At the r²SCAN level, the (110) surface of TmNiSb in F-43m (4.4 Å film) (remark: doubtful: the cell isn't fully relaxed) shows a work function of 3.27 eV.
At the r²SCAN level, neutral oxygen at an interstitial site in ordered Ge0.5Si6.5C in Cm, no. 8 (supercell of 32 atoms) shows a density of states within about 0.4 eV of the Fermi level of 0.076 states/eV per atom.
At the r²SCAN level, Ca5 Mg1(11-20) in P-6m2, no. 187 (5.7 Å slab) shows a work function of 2.83 eV.
According to r²SCAN, a substitutional nitrogen impurity at the carbon site in B1 C1 Mo2 in Cmcm, no. 63 (substitution level 1/8) has a density of states within about 0.4 eV of the Fermi level of 0.381 states/eV per atom.
At the HSE level, a substitutional manganese impurity at the copper site in Cu2 Ti1 in Fd-3m, no. 227 (substitution level 1/16) (remark: doubtful) shows a net spin moment of the cell of 22.84 μB.
At the DFT-LDA level, a substitutional selenium impurity at the tellurium site (site 1 of 5) in Cd2 Mg2 Te5 Zn1 in Cm, no. 8 (substitution level 1/15) (remark: doubtful: it includes the strain energy of another functional's geometry) shows a substitution energy of -0.66 eV.
At the r2SCAN+rVV10 level, an ultrathin sheet of Ga2 Mg2 S5 in P-3m1, no. 164 (1L) shows an ionization potential of 5.74 eV.
According to SevenNet-0+D3(BJ) (machine-learned potential), Br3 Cd2 Cl1 F2 K2 in Pm, no. 6 has a volume of 27.9 Å³ per atom.